Calculated properties

Q: What does rev-vdW-DF2 on r2SCAN+rVV10 geometries give for one N2 molecule in sp²-hybridized amorphous BN (at one cell's bottleneck, in a ring of 8 B and 8 N atoms, centred 2.1 Å from the nearest atom of the undisturbed glass, closest contact N to B 1.97 Å) (remark: not checked against measurements; the glass is a bond-switching model; for the intact gas, which may also react with the glass)?
A: The permeation activation energy EP (maximum along the most favorable pathway through the glass, measured from the free gas) is 1.65 eV and the energy barrier for diffusion along the easiest path through the glass (highest point minus lowest-energy site) is 1.55 eV.

Q: What does scalar-relativistic PBE0 give for an isolated Ga⁰–Ta⁰ atom pair (lowest-energy state found, zero impact parameter, as a function of c.m. collision energy) (remark: not checked against measurements)?
A: The r_min at 300 eV is 0.879 Å, the r_min at 1000 eV is 0.658 Å and the r_min at 3000 eV is 0.4828 Å.

Q: What does optB88-vdW//rev-vdW-DF2 give for CH₃C(N)NC(CH₂)CH₂O(ads) → CH₃C(N)NC(CH₂)CH₂(ads) + O(ads) on the Cu(111) surface (remark: the same calculation in rev-vdW-DF2 missed its lab check)?
A: The energy barrier for the surface reaction from the adsorbed initial state is 0.95 eV.

Task: estimate the RPBE//r2SCAN+rVV10 result for the reaction N2H4(g) + H* → N2H3* + H2(g) (exchange with a surface group; the molecule's H atom bonds to the surface group's H atom, and the rest of the molecule stays on the surface) at a surface Ga atom on otherwise clean GaN(101̄0) surface (periodic surface cell, 1.32 nm²) (remark: not checked against measurements; the barrier may be largely the molecule's release from another site).
Answer: activation energy with respect to the adsorbed reactant 2.03 eV, transition-state energy relative to the separated reactants 0.80 eV and reverse activation energy from the adsorbed products 1.34 eV

Task: estimate the PBEsol result for the (314̄3) twin interface in TaN (WC type) (remark: not checked against measurements; a lower structure may exist).
Answer: grain-boundary energy, γGB 3.530 J/m2

Q: What does r2SCAN ΔSCF on r2SCAN+rVV10 geometries give for a surface Si atom (bonded to H and 2 Si, and to Sn of the adsorbate; level with the adsorbate-free surface's top heavy atom) beside reacted SnCl4 (split into Cl3Sn (on Si) and Cl (on Si)) on Si(100)-(2×1), with one H on each dimer atom (coverage 0.85 per nm²) (remark: its lab check passed, but had no case like this; other products may be lower)?
A: The EB(Si 2p3/2) (adsorbate-free surface E_vac = 0, calibrated to one experimental line) is 104.40 eV, the ΔEB(Si 2p3/2) relative to the substrate line is 0.56 eV, the Si 2p3/2 XPS shift due to initial-state effects, measured from the substrate's own peak is 0.36 eV and the final-state component of the Si 2p3/2 CLS (referenced to the substrate line) is 0.20 eV.

Task: estimate the ωB97M-V//PBE0-D3(BJ) result for the gas-phase reaction MoO2F2 → MoOF2 + O (remark: not checked against measurements).
Answer: reaction enthalpy at 298 K 593.0 kJ mol⁻¹

Q: What does PBEsol on r2SCAN+rVV10 geometries give for a free-standing (-111) film of 2 cation layers cut from monoclinic (P21/c) Hf0.5Zr0.5O2 (Hf and Zr in alternate planes, with 4 H2O taken up on each face per 44 Å² cell) (remark: the same calculation in r2SCAN+rVV10 missed its lab check)?
A: The surface energy per unit area (mean of both faces, relative to the crystal and free H2O at 0 K) is -0.5 J/m2 and the mean H₂O uptake energy per molecule, relative to the adsorbate-free film (negative if downhill) is -1.099 eV.

Q: What does HSE06 give for a Ru vacancy in a stack of amorphous HfO2 between Ru(0001) electrodes (in the interfacial atomic layer of the electrode at interface 1, 1 Hf and 9 Ru nearest neighbours, areal density 10.5×10¹³ cm⁻²) (remark: one site in one model; run without spin; only its sign was checked against measurements)?
A: The Δφbn (positive if EWF rises) is -0.11 eV.

Task: estimate the r2SCAN-D4//ωB97X-D3(BJ) result for the gas-phase ion-pair formation e⁻ + CoCl(tmeda) → Co(tmeda)⁺ + Cl⁻ + e⁻ (tmeda: tetramethylethylenediamine) (remark: not checked against measurements).
Answer: minimum energy thermochemically required for the reaction at 0 K 6.14 eV

Task: estimate the LAK on r2SCAN geometries result for an O atom (bonded to 3 Ga; 2.81 Å from the defect) at interstitial H (charge -1; as H on metal; nearest metals Ga at 1.6 Å, Ga at 2.9 Å, Ga at 3.1 Å, In at 3.2 Å and In at 3.2 Å) in amorphous indium gallium zinc oxide with an atomic ratio of In:Ga:Zn = 1:4:1 (remark: such values missed their lab check; a learned potential made the glass; usually not the lowest form at this charge; includes a lasting rearrangement of the glass; the sign means little, as η is near 1).
Answer: ¹⁷O NMR quadrupolar coupling parameter C_Q -4.75 MHz

Q: What does ωB97M-V//ωB97X-D3(BJ) give for the polar dissociation of an isolated YI₂(OH) molecule to YI(OH)⁺ and I⁻ by electron impact (remark: not checked against measurements)?
A: The minimum energy thermochemically required for the reaction at 0 K is 7.01 eV.

Q: What does PBEsol give for tr6-calcium digermanide (r2SCAN-relaxed structure)?
A: The resistivity–mean free path product for transport along a, constant-λ approximation is 60.4 ×10⁻¹⁶ Ω m², the (ρ₀λ)_c, constant mean free path is 91.1 ×10⁻¹⁶ Ω m² and the resistivity scaling figure of merit ρλ (constant-λ approximation, from orientation-averaged σ) is 68.1 ×10⁻¹⁶ Ω m².

Q: What does PBEsol ΔSCF on r2SCAN+rVV10 geometries give for a Br atom (bonded to Ti; accepting an H bond from O; one of 4 alike) of intact adsorbed TiBr4 on hydroxyl-covered (0001) face of alpha-Al₂O₃ bearing 15.3 bridged OH groups per square nanometre (adsorption density 0.73 nm⁻²) (remark: its lab check passed, but had no case like this)?
A: The EB(Br 3d5/2) (adsorbate-free surface E_vac = 0, calibrated to one experimental line) is 72.42 eV.

Q: What does rev-vdW-DF2 give for the reaction Ru(Me-amd)* → Ru* + Me-amd* on Ru(10-15) (Me-amd: N,N'-dimethylacetamidinate) (remark: this method puts whole depositions too far uphill)?
A: The reaction energy for separately adsorbed reactants and products is -0.16 eV.

Q: What does r2SCAN+rVV10 give for the monoclinic polymorph of HfO₂ (space group P21/c) (-3% biaxial strain relative to the polar phase's (111) plane, lowest-energy orientation for this phase) (remark: not checked against measurements; the monoclinic phase is strongly distorted)?
A: The one third of the trace of the static dielectric tensor at fixed strain is 19.0, the low-frequency clamped dielectric constant normal to the film, long axis at about 55° and twofold axis at about 55° to the normal, normal within its acute angle is 18.4, the direction-averaged optical permittivity is 4.57, the smallest principal static relative permittivity, strain-clamped is 14.5, the intermediate principal static κ at fixed strain is 18.6 and the greatest principal value of the static relative permittivity tensor at zero strain change is 23.9.

Q: What does r2SCAN-D4//PBE0-D3(BJ) give for the gas-phase reaction SiH3(NEt2) + HF → SiH3F + HNEt2 (remark: not checked against measurements; the barrier from the reactants' complex may be much higher)?
A: The Δ‡H (one step, 298 K, from separated reactants) is -6.0 kJ mol⁻¹.

Task: estimate the harmonic transition-state theory on r2SCAN+rVV10//rev-vdW-DF2 result for the elementary step cyclo[CH(SiI)CHCHCHCH]* → cyclo[CH(Si)CHCHCHCH]* + I* over Si-terminated MoSi₂(112) (tetragonal phase) (remark: the same calculation in rev-vdW-DF2 missed its lab check on barriers; close to its periodic image, so may depend on the cell's size; the saddle is mainly another motion than the bond's breaking).
Answer: log10(kf/s⁻¹) at 200 °C 6.3, log10(kf/s⁻¹) at 300 °C 7.6, log10(kf/s⁻¹) at 400 °C 8.5 and log10 of the site-normalized backward rate constant in s⁻¹ at unit coverages, 300 °C 7.2

Q: What does HSE06 on r2SCAN geometries give for an In atom (bonded to 5 O; 3.89 Å from the defect) at an O vacancy holding one H (charge -1; as H on metal; the missing O was bonded to 3 In; nearest metals In at 1.9 Å, In at 2.0 Å, In at 2.2 Å, Zn at 3.0 Å and In at 3.1 Å) in InGaZnO₄ with an amorphous structure (remark: such values missed their lab check, which had only other elements; a learned potential made the glass; it may ionize in a larger cell; metals trap two of the electrons, and in HSE06 such forms are almost never as stable as charge +1; the sign means little, as η is near 1)?
A: The indium-115 quadrupolar coupling C_Q is -259 MHz.

Task: estimate the r2SCAN-D4//ωB97X-D3(BJ) result for gaseous MoH3 (name: molybdenum trihydride) (remark: not checked against measurements).
Answer: IP_vert 8.95 eV, ionization energy (adiabatic, cation rearranged) 7.73 eV, vertical first electron affinity 0.50 eV, adiabatic electron affinity Eea 1.07 eV and vertical detachment energy (VDE) of the anion 1.81 eV

Task: estimate the HSE06 on r2SCAN geometries result for an O atom (bonded to 3 In at 2.01 to 2.09 Å) in amorphous indium gallium zinc oxide with an atomic ratio of In:Ga:Zn = 3:1:2 (defect-free quenched configuration #4) (remark: such values missed their lab check; a learned potential made the glass).
Answer: ¹⁷O NMR quadrupolar coupling parameter C_Q 5.81 MHz

Q: What does RPBE//r2SCAN+rVV10 give for the ligand transfer O* + Hacac → O-H* + acac*, which hands acac to a top Ti atom (originally bonded to 5 O) on pristine rutile TiO₂(110) (1.15 nm^2 surface supercell) (remark: not checked against measurements; sensitive to the slab's thickness)?
A: The reaction barrier with respect to the adsorbed reactant is 0.36 eV, the transition-state energy relative to the separated reactants is 0.52 eV, the barrier height for the reverse reaction is 0.77 eV and the effective barrier, defined as the largest rise from any state to a later state is 0.52 eV.

Q: What does rev-vdW-DF2 on r2SCAN+rVV10 geometries give for one CO2 molecule in amorphous SiOCN with 11% H (modelled as Si40O40N18C10H14) (remark: not checked against measurements; the glass is a bond-switching model; for the intact gas, which may also react with the glass)?
A: The median permeation activation energy EP (5 cells, maximum along the most favorable pathway through the glass, measured from the free gas) is 0.76 eV and the 5-cell median of the bottleneck energy on the easiest diffusion path through the glass, relative to the most stable site is 1.26 eV.

Q: What does a collision-limit estimate on CCSD(T)//PBE0-D3(BJ) give for the gas-phase reaction W(O)Et4 → W(O)Et3 + Et (remark: not checked against measurements)?
A: The upper-limit estimate of log10(k∞ / s⁻¹) at T = 200 °C is 1.0, the upper-limit estimate of log10(k∞ / s⁻¹) at T = 300 °C is 4.6 and the upper-limit estimate of log10(k∞ / s⁻¹) at T = 400 °C is 7.0.

Q: What does r2SCAN+rVV10 give for wurtzite ZnO with Cd on 50% of the cation sites (stress-free, one quasi-random Zn24Cd24O48 cell, lowest unconstrained path found for polarization reversal in 48 formula units) (remark: not checked against measurements)?
A: The polarisation switching barrier is 51.0 meV per formula unit.

Q: What does r2SCAN-D4/SMD//B3LYP-D4 give for the reaction in water in which the HO₂⁻ anion oxidizes the Ge–H bond of GeF₃-H (explicit solvation by 3 extra waters, 1 molar etchant, oxidation in more than one elementary step) (remark: this method missed its lab check; ωB97M-V's barriers for Ge and SiGe are far above those from measured etch rates)?
A: The Gibbs energy of activation at 25 °C taken as the largest increase from the reactants or any preceding minimum on or off the reaction path is 69.3 kJ mol⁻¹ and the log10 of the Eyring rate constant per bond (s⁻¹) at 25 °C and 1 M etchant is 0.6.

Q: What does rev-vdW-DF2 give for a heterostructure of monolayer WS₂ on polar monolayer CuInP₂S₆ (cells: 2×2 on 1×1, polar layer: strained to match, dipole toward WS₂, Cu side at the interface) (remark: not checked against measurements)?
A: The VBM energy with the top-side vacuum level set to zero is -5.942 eV and the conduction band minimum relative to the top vacuum level is -4.841 eV.

Task: estimate the r2SCAN+rVV10 result for the reaction Zn(hfac)* + F* + Hhfac(g) → Zn(hfac)2* + HF(g) at a top Zn atom (originally bonded to 5 F) on ZnF₂(110) surface (1.65 nm^2 surface supercell) (remark: not checked against measurements; a state may be metastable).
Answer: reaction energy of ligand uptake 0.50 eV

Task: estimate the PBEsol result for the Σ53 (720)[001] symmetric tilt grain boundary in fcc Ir (remark: the same calculation in r2SCAN missed its lab check).
Answer: grain-boundary energy, γGB 2.160 J/m2

Q: What does scalar-relativistic LDA give for an isolated Ne⁰–Cd⁰ atom pair (most stable electronic state found, E = 0 for the dissociated atoms) (remark: not checked against measurements)?
A: The pair potential V(r) at r = 1.1 Å is 53.95 eV, the pair potential V(r) at r = 1.2 Å is 34.24 eV, the pair potential V(r) at r = 1.3 Å is 21.75 eV, the pair potential V(r) at r = 1.4 Å is 13.90 eV, the pair potential V(r) at r = 1.5 Å is 8.960 eV and the pair potential V(r) at r = 1.6 Å is 5.841 eV.

Task: estimate the ωB97M-V/SMD//B3LYP-D4 result for the aqueous cleavage of the Si-O bond of Si(OH)2F-OSiH3 (a cluster model of SiO2) by NH3 (3 further explicit waters, etchant at 1 mol/L, associative path) (remark: this method missed its lab check).
Answer: gas-phase electronic contribution to ΔG‡ at 25 °C 15.1 kJ mol⁻¹, implicit solvation contribution to the free energy barrier at 25 °C -1.0 kJ mol⁻¹, ZPE part of the Gibbs barrier (25 °C) 11.0 kJ mol⁻¹, thermal enthalpy component of the free energy barrier at 25 °C -11.0 kJ mol⁻¹ and entropic contribution (−TΔS‡) to the Gibbs free energy of activation at 25 °C 78.6 kJ mol⁻¹

Task: estimate the rev-vdW-DF2//r2SCAN+rVV10 result for the reaction Mo(NtBu)2(NMe2)2 → Mo(NtBu)2(NMe2)* + NMe2* (Mo(NtBu)2(NMe2)2 = bis(tert-butylimido)bis(dimethylamido)molybdenum) at a full inhibitor layer of ethanol (bound by EtOH → C2H5O* + ½ H2; 5.9 per nm²) on bare Mo(110) (1.54 nm² cell) (remark: not checked against measurements; a product has no bond to the surface, and might desorb; the inhibitors move aside, over an unknown barrier).
Answer: adsorbed-product state energy with respect to the isolated reactants 1.03 eV